DFT results

TlF (Pmmn) by PBEsol (remark: doubtful: it relaxed to a cell whose proportions differ from the given one's by over 8%) → theoretical E_g (direct) 2.988 eV
pseudolyonsite (copper(II) orthovanadate), S-on-O substitution (S_O) (site 1 of 4), 1/16 substitution by PBEsol+DMFT (remark: not the ground state) → largest local d moment surviving at long times in the paramagnet 0.912 Bohr magnetons, maximum equal-time d-shell moment 0.982 Bohr magnetons
Pd9FeMg2 (P4/mmm), neutral vacancy on the Fe sublattice (VFe), relative to the pure elements, supercell of 48 atoms by BEEF-vdW (remark: doubtful: it includes the strain energy of another functional's geometry) → formation enthalpy 1.34 eV
Sn3TiS5Se3 (P1), neutral vacancy on the S sublattice (VS) (site 5 of 5), 24 atoms per supercell by HSE06+D3(BJ) → average DOS within approximately ±0.4 eV of the Fermi level 0.099 states/eV per atom
ordered Ga0.5Al1.5BAs3 (P3m1) by PBEsol → theoretical energy gap between occupied and unoccupied states 0.171 eV
PtSn3S6Se2 (P3m1), Sb-on-Se substitution (SbSe) (next to 3 Pt), 1/6 substitution by optB86b-vdW (remark: doubtful: it includes the strain energy of another functional's geometry) → substitution energy 0.81 eV
MgCa5 (110) (P4/mmm), 5.6 Å thick by PBEsol → electron work function 2.79 eV
Mo2SiGe3 (Cm), (010) surface, 9.8 Å film by HSE12 (remark: doubtful: it includes the strain energy of another functional's geometry) → surface energy γ 2.58 J m⁻²
AlK2F6, film, in (10-10) orientation,, ≈10-Å-thick layer with the outermost K substituted by Cs, indices in the ordered crystal's lattice basis by PBEsol → average DOS within approximately ±0.2 eV of the Fermi level 1.530 states/eV per atom
PdIrCs2O6 (P-3m1), neutral vacancy on the Cs sublattice (VCs), relative to the pure elements, supercell of 30 atoms by PBEsol (remark: not the ground state) → formation enthalpy 4.27 eV
Ba4Sr5Ir (I4/mmm), neutral Ir interstitial, 30-atom cell by r2SCAN → max. displacement of host atoms 0.242 Å
Zn3Ru (100) (I4/mmm), 9.3 Å thick by BEEF-vdW → average DOS within approximately ±0.2 eV of the Fermi level 0.688 states/eV per atom
pyrite-type plumbic oxide (110), 7.6 Å thick by HSE12s → conduction band minimum below the vacuum level 7.22 eV
Al2Ga2Yb (100) (I4/mmm), 6.2 Å thick by SevenNet-0 (machine-learned potential) → surface energy γ 0.73 J m⁻²
Cu2PdPt, film, in (110) orientation,, around 8 angstroms thick, outermost copper swapped out for gold by HSE06 (remark: doubtful) → average DOS within approximately ±0.2 eV of the Fermi level 0.450 states/eV per atom
Ga5CuCo4 (P4/mmm) by PET-OMat-S (machine-learned potential) → lowest optical phonon frequency at Γ (imaginary shown as negative) 60.46 cm^-1